DFT results

PET-OMAD-S (machine-learned potential) predicts that Cs2TaVS6 (Fm-3m) has an incompressibility of 83 GPa.